Calculated properties

| Formula | Space group | Case | Method | Formation energy per atom [eV atom⁻¹] | observed |
|---|---|---|---|---|---|
| Pb2ScHf6N6 | R-3m, rhombohedral | - | DFT-r2SCAN | -1.6 | - |
| Sr5NiBi2 | Pbam, orthorhombic | - | r²SCAN+rVV10 | -0.7 | - |
| Cu15Sb4BTe20 | I-4, tetragonal | - | DFT-r2SCAN | -0.1 | - |
| BeAlGeN3 | P-421m | - | HSEsol | -1.0 | - |
| Li2NiO3 | C2/c, monoclinic | - | r²SCAN+U | -1.6 | - |
| NaTl4In5Se10 | I4/mcm, tetragonal | - | r²SCAN+rVV10 | -0.7 | - |
| InGaSb2 | I-42d | - | r²SCAN+rVV10 | -0.2 | - |
| pseudobrookite-type Sc2TiO5 | - | - | DFT-HSE06 | -3.5 | - |
| BiIn3S6 | C2/m, monoclinic | - | r²SCAN+rVV10 | -0.7 | - |
| Sr4Ca4Co5Fe3O24 | P1, triclinic | - | DFT-r2SCAN | -2.1 | - |
| Cs4SnSe4 | P-43n, cubic | NM calculation | DFT-r2SCAN | -1.3 | - |
| Sc6Mg2B8F | P-3m1 | - | DFT-r2SCAN | -0.9 | - |
| Y3Ni2 | C2/m, monoclinic | - | DFT-r2SCAN | -0.3 | - |
| TeO2 | P2, monoclinic | - | DFT-PBEsol | -1.0 | TeO2 (P41212): formation enthalpy -77.3 kcal/mol (298 K) |
| ordered Mg0.25Zn0.75O | Cm, monoclinic | - | DFT-HSE06 | -1.8 | - |
| CaZn4S5 | P213, cubic | - | r²SCAN+rVV10 | -1.2 | - |
| Zn3WN4 | Pbca, orthorhombic | - | DFT-r2SCAN | -0.4 | - |
| PbCuZn7Co15S32 | R3m | - | DFT-r2SCAN | -0.6 | - |
| CsBaAu3 | Cmcm, orthorhombic | - | DFT-PBEsol | -0.5 | - |
| ZrVNi4 | F-43m | - | DFT-r2SCAN | -0.3 | - |
| Mn2Fe7Si3 | P-3m1, trigonal | - | DFT-r2SCAN | -0.2 | - |
| Ni3PdSi4 | P21/m | - | DFT-r2SCAN | -0.5 | - |
| YNb3O6 | P6322, hexagonal | - | DFT-r2SCAN | -3.0 | - |
| Cs3Sr2Ni8Ge8 | P4/mmm, tetragonal | - | r²SCAN+rVV10 | -0.3 | - |
| CrCoB | Pnma, orthorhombic | - | DFT-r2SCAN | -0.2 | - |
| Ca2ZnAl | Pmc21, orthorhombic | - | DFT-r2SCAN | -0.2 | - |
| Cu2HgSnSe3S | Cm, monoclinic | - | DFT-r2SCAN | -0.3 | - |
| LiMg2Al5Te10 | I-4, tetragonal | - | r²SCAN+rVV10 | -0.7 | - |
| IrIn3 | Pnma | - | DFT-r2SCAN | -0.3 | - |
| Ti2InN | P-3m1, trigonal | - | DFT-r2SCAN | -1.2 | - |
| AgC4N3 | Pc | no spin | r²SCAN+D4 | 0.5 | - |
| TlCaVO5 | C2/c, monoclinic | - | DFT-r2SCAN | -2.3 | - |